DFT results

When NaSnSb in P63mc is calculated with WC, the theoretical band gap is 0.00 eV.
When BaSrSn4O6 in Amm2 is calculated with DSH, the theoretical band gap is 1.42 eV.
When La2Ag3Sn6 in I4mm is calculated with r²SCAN, the energy of formation is -0.40 eV per atom.
When Nb4C5 in I4/m is calculated with r²SCAN, the volume is 12.2 Å³ per atom.
When Mn3Pb in Pm-3m is calculated with r²SCAN+rVV10 (remark: not the ground state), the theoretical band gap is 0.00 eV.
We ran HSE06+D3(BJ) on Hf2NbSe6 in C2/m (remark: doubtful: it includes the strain energy of another functional's geometry) and found that its energy of formation is -1.27 eV per atom.
When TaRh5 in Cmmm is calculated with HSE, the volume is 14.1 Å³ per atom.
When LaRuFeSi2 in I-4m2 is calculated with PBEsol+DMFT, the largest lasting moment of a d shell in the paramagnet is 0.356 μB, the largest instantaneous moment of a d shell is 1.758 μB and the mass enhancement of the quasiparticles is 1.292.